Calculated properties

a-SiO2 (4.1 OH/nm²), etch step (*O)2SiF2 + CF2(g) → (*O)SiF2-CF2-*O (CF2 inserting into the Si-O back bond; once the site has reacted with 1 HF), initial-state bond distances from one Si at the site: 1.57 and 1.58 Å to F, 1.59 and 1.61 Å to O, with the 1.61 Å bond breaking, surface cell of 1.45 nm²
functional: transition-state theory on RPBE//r2SCAN+rVV10
remark: r2SCAN+rVV10 missed its lab check on barriers; one patch of a glass that a learned potential made; one site of one small amorphous model; the surface is metastable, as it has a lower form
log10(r/s⁻¹) for barrier crossing per vacant site from the gas at 1 Torr and 25 °C: -12.4
log10(r/s⁻¹) for barrier crossing per vacant site from the gas at 1 Torr and 250 °C: -6.7
log10(r/s⁻¹) for barrier crossing per vacant site from the gas at 1 Torr and 600 °C: -3.5

hydrogen-passivated (2×1) reconstruction of the silicon (001) surface, outside the reaction site, reaction Si3H8(g) → Si2H5* + SiH3* (dissociative adsorption; Si2H5 goes to the Si atom and SiH3 to the Ge atom) at neighbouring atoms of two dimers in one row (bare Si and bare Ge), slab model with a 2.36 nm² lateral cell
functional: transition-state theory on rev-vdW-DF2//r2SCAN+rVV10
remark: r2SCAN+rVV10 missed its lab check on barriers; a lower path may exist
log10(rate/s⁻¹) per free site from the gas at 1 Torr, 400 °C: 3.4
log10(rate/s⁻¹) per free site from the gas at 1 Torr, 600 °C: 2.8
log10(rate/s⁻¹) per free site from the gas at 1 Torr, 800 °C: 2.4
log10(rate/s⁻¹) per free site from the gas at 1 Torr, 1000 °C: 2.2
log10(k/s⁻¹) from the adsorbed state at 400 °C: 9.5
log10(k/s⁻¹) from the adsorbed state at 600 °C: 10.1